Simulation summary

1. amorphous InGaZnO4, Zn atom (neighbours O at 1.91, 1.93, 2.09, 2.14 and 2.35 Å; nearest metal In at 2.96 Å; 2.59 Å from the defect) at interstitial H (charge +1; as a hydroxyl; nearest metals Zn at 2.4 Å, Zn at 2.5 Å, Zn at 2.6 Å, In at 2.7 Å and Zn at 2.9 Å): HSE06 ΔSCF on r²SCAN geometries (remark: not checked against measurements; a learned potential made the glass; includes a lasting rearrangement of the glass; without the cell's charged background, about 0.2 eV higher per unit of positive charge) Zn 2p XPS binding energy shift vs. the mean over Zn atoms in the defect-free film -0.36 eV